TiMo2ReS8 [P3m1, trigonal]
functional: RPBE
remark: doubtful
DOS near EF (about ±0.4 eV): 0.294 states/eV per atom
spin polarization near the Fermi level: 18.33 %

RhCo [P-3m1, trigonal], +1% uniaxial deformation along [11-20]
functional: DFT (PBE)
DOS near EF (about ±0.4 eV): 1.254 states/eV per atom
largest local magnetic moment (spin contribution): 1.820 Bohr magnetons
strain energy Es: 1.180 meV/atom
uniaxial stress (tension positive): 2.985 GPa

L12 MnZn3 [Pm-3m, cubic], FM state
functional: r2SCAN meta-GGA
DOS near EF (about ±0.4 eV): 0.454 states/eV per atom
spin polarization near the Fermi level: -40.13 %
largest local magnetic moment (spin contribution): 3.467 Bohr magnetons
experimental value: MnZn3 (α): ordered moment 2.5 μB (for Mn, neutron diffraction)

WPdSi [Cm, monoclinic]
functional: r2SCAN meta-GGA
DOS near EF (about ±0.4 eV): 0.523 states/eV per atom

Ta7Co6 [R-3m, rhombohedral]
functional: RPBE
DOS near EF (about ±0.4 eV): 1.115 states/eV per atom

Cu6TeSe5 [P3m1, trigonal], (0001) plane strained biaxially by +2%
functional: DFT-LDA
remark: doubtful: the k-mesh, or the interpolation on it, may be too coarse
DOS near EF (about ±0.4 eV): 0.381 states/eV per atom

LiF2, 2D form
functional: PBE+U
remark: doubtful
DOS near EF (about ±0.4 eV): 1.326 states/eV per atom

MnFe2Ni9 [Cmmm, orthorhombic], (100) plane strained biaxially by +1.5%
functional: DFT (PBE)
DOS near EF (about ±0.4 eV): 0.799 states/eV per atom
spin polarization near the Fermi level: -36.34 %
largest local magnetic moment (spin contribution): 3.225 Bohr magnetons

Fe3RhCo2 [Pmma]
functional: DFT (PBE)
DOS near EF (about ±0.4 eV): 0.822 states/eV per atom
spin polarization near the Fermi level: -57.73 %
largest local magnetic moment (spin contribution): 2.965 Bohr magnetons

Hf3C2N [C2/m], +2.25% biaxial strain in the (010) plane, other dimensions held
functional: DFT (PBE)
DOS near EF (about ±0.4 eV): 0.201 states/eV per atom

Fe2PtMn9 [P4/mmm, tetragonal], in the unit cell of Fe2PtNi9
functional: WC
remark: doubtful
DOS near EF (about ±0.4 eV): 1.456 states/eV per atom

Ni [Fm-3m], spins ferromagnetic
functional: DFT (PBE)
remark: doubtful: the average over energy may be far from the value at the Fermi level itself, and can even change the other way
DOS near EF (about ±0.4 eV): 1.550 states/eV per atom
spin polarization near the Fermi level: -68.44 %